First-principles data

formula & space group & case & theory & remark & result \\
\hline
HfSn$_2$SiO$_6$ & R3, rhombohedral & neutral Sn self-interstitial, 40-atom supercell & TASK & - & largest spin moment on one atom 0.462 μB \\
ZnCd$_4$Se$_2$Te$_3$ & Imm2, orthorhombic & - & Stillinger-Weber (force field) & - & lowest optical phonon at the zone centre (negative if imaginary) 42.14 cm⁻¹ \\
ZnCd$_2$MgS$_4$ & R3m, rhombohedral & - & HISS & - & mean electron effective mass 0.22 electron masses \\
Ta2O5 & Pmmn & Ce substituting for Ta, 25% Ce & PBEsol+U & doubtful: the moment doesn't fit the electron count, so bands are partly filled on this k-mesh & net spin moment of the cell 0.786 μB; largest spin moment on one atom 0.212 μB \\
Al$_5$Rh$_4$Ru & P4/mmm, tetragonal & - & PET-MAD-S 1.6 (machine-learned potential) & without LO-TO splitting & highest zone-center phonon frequency 398 cm⁻¹ \\
Sn$_2$Au$_2$CaSr (11$\bar{2}$0) & P$\bar{3}$m1, trigonal & thickness t = 4.8 Å & DFT-HSE06 & - & density of states within about 0.2 eV of the Fermi level 0.284 states/eV per atom \\
Ti$_4$C$_3$O & Pm$\bar{3}$m, cubic & - & DFT-HSE06 & doubtful: it includes the strain energy of another functional's geometry & energy of mixing from TiC and TiO in the Fm-3m structure -117.2 meV/atom \\
BiAu$_3$Mg$_2$ (101) & P4/mmm, tetragonal & thickness t = 15.8 Å & DFT-r2SCAN & - & work function 3.89 eV \\
Ni$_6$Pd$_2$Fe (001) & C2/m, monoclinic & thickness t = 10.8 Å & vdW-DF-cx & doubtful: it includes the strain energy of another functional's geometry & surface energy 2.44 J/m² \\
FeTa & Pm$\bar{3}$m, cubic & Nb at the Ta position, substituted fraction x = 1/16 & DFT-r2SCAN & - & density of states within about 0.4 eV of the Fermi level 0.701 states/eV per atom; spin polarisation near the Fermi level 50.25 %; net spin moment of the cell 16.15 μB; largest spin moment on one atom 1.614 μB \\
SnNi$_2$ (10$\bar{1}$0) & P6$_3$/mmc, hexagonal & thickness t = 11.0 Å & DFT-r2SCAN & - & work function 4.75 eV \\
Ga$_3$RhIr$_2$Fe$_3$Ti$_2$Hf & Cm, monoclinic & - & MACE-MPA-0 (machine-learned potential) & - & transverse speed of sound in a polycrystal 2.698 km/s; elastic Debye temperature 372.9 K \\